Simulation summary

With r2SCAN meta-GGA, we obtain for Ni2AsTe2 (space group P63/mmc, hexagonal) a ρ of 7.07 g/cm3, a formation energy with respect to competing phases of 1 meV per atom, an atomisation energy per atom of 3.60 eV atom⁻¹ and a DOS at EF of 0.54 per eV per atom.

Calculations on KLaCo3Ge3 (space group P4/nmm, tetragonal) with r2SCAN+rVV10 yield a shear modulus G of 31 GPa and an elastic modulus of 77 GPa.

With a learned potential (on structures that it relaxed and DFT didn't), we obtain for NaBiNiTeO6 (space group Pc, monoclinic) (ion: O, by: vacancy, directions: 1) a MLIP migration energy for vacancy-mediated O diffusion along the most favorable pathway of 1.65 eV.

With r2SCAN+rVV10, we obtain for the (100) surface of Na2TeO3 (space group P21/c) an E_surf of 0.35 J/m^2.

With r2SCAN meta-GGA, we obtain for Ni7H8 (space group Fm-3m, cubic) a V/N of 6.4 Å^3/atom.

With r2SCAN meta-GGA, we obtain for KCdAlP2 (space group P2/m, monoclinic) a V/N of 23.8 Å^3/atom.

With HSE06+D3, we obtain for CuBSe2 (space group Pna21, orthorhombic) a V/N of 16.4 Å^3/atom.

With r2SCAN meta-GGA, we obtain for YWSbO6(11-2) surface (space group P2/c, monoclinic) an E_surf of 0.67 J/m^2.

Calculations on Lu4Al2O9 (space group P21/c) with r2SCAN meta-GGA yield a magnetization M of 0.00 μ_B/atom.

Calculations on ZnNiTcO4 (space group C2221, orthorhombic) with r2SCAN+U yield a V/N of 10.8 Å^3/atom.

With r2SCAN+rVV10, we obtain for Rb2Ba2Te3 (space group I213, cubic) a magnetization M of 0.00 μ_B/atom.

With r2SCAN meta-GGA, we obtain for Cs2KYH4F2 (space group I4/mmm) a magnetization M of 0.00 μ_B/atom.

With DFT (PBEsol), we obtain for Zr18O4N17 (space group C2/m) a shear modulus G of 118 GPa and an elastic modulus of 296 GPa.

With r2SCAN meta-GGA, we obtain for Cu6NbO8(101) surface (space group I422, tetragonal) an E_surf of 0.55 J/m^2.

With r2SCAN meta-GGA, we obtain for PbLaBi4OSe8(001) surface (space group Cm, monoclinic) a ΔE_ads of undissociated H2O at the r²SCAN level of -0.79 eV.

Calculations on Al2WO6 (space group P42/mnm, tetragonal) with HSE06 hybrid DFT yield a magnetization M of 0.00 μ_B/atom.

Calculations on Mg3Tl2Sn3As8 (space group P-42m) with r2SCAN+rVV10 yield a formation energy of -0.25 eV atom⁻¹.

Calculations on Sc2AgGa (space group Fm-3m) with r2SCAN meta-GGA yield a calculated band-gap energy of 0.00 eV.

Calculations on Sc3SbS6 (space group C2/m) with r2SCAN+rVV10 yield a shear modulus G of 39 GPa and an elastic modulus of 96 GPa.

With r2SCAN meta-GGA, we obtain for Sr7Ag24BeF48 (space group P1, triclinic) (remark: the magnetic order is undecided) a magnetization M of 0.00 μ_B/atom.

Calculations on Ni6IrZn3Ga2 (space group P-3m1, trigonal) with r2SCAN meta-GGA (remark: the magnetic order is undecided) yield a magnetization M of 0.18 μ_B/atom.

Calculations on Nd3BeAlS7 (space group P63, hexagonal) with DD-r2SCANH (remark: 4f levels left out) yield a calculated band-gap energy of 3.36 eV.

Calculations on CsGd3Cu2O6 (space group R-3m) with r2SCAN+U+rVV10 yield a magnetization M of 0.00 μ_B/atom.

Calculations on 2H-cobalt oxide hydroxide with r2SCAN+rVV10 yield a ρ of 5.08 g/cm3, a formation energy with respect to competing phases of 16 meV per atom and an atomisation energy per atom of 4.54 eV atom⁻¹. When it is measured, the density is 4.912 g/cm³ (heterogenite, calculated from X-ray cell).